Formula & Case & Method & Remark & Result \\
\hline
In-Ga-O in the amorphous phase (In:Ga at. ratio 1:1) & O atom (neighbours Ga at 1.82 Å (which has 4 O), Ga at 1.86 Å (5 O), In at 2.09 Å (5 O)), defect-free, melt-quenched sample 6 & r2SCAN ΔSCF & not checked against measurements; a learned potential made the glass & O 1s core-level shift (CLS) from the mean O binding energy in the pristine film 0.45 eV \\
a-ZrO2-coated a-SiO2 & O atom (bonded to 1 Si at 1.64 Å and 2 Zr at 2.13 to 2.23 Å; 4.9 Å from the defect's centre; 0.1 Å into the amorphous ZrO2 from the interface) at an O vacancy (charge +1; spin moment 1 μB; 2.8 Å into the amorphous ZrO2 from the interface) in a stack & HSE06 ΔSCF & atoms' shifts narrowly missed their lab check; one small model of the interface; the mean of any spin-split line; includes a wider rearrangement of the stack; atoms move off their sites & O 1s binding energy shift relative to the average inside the defect-free amorphous ZrO2 1.01 eV \\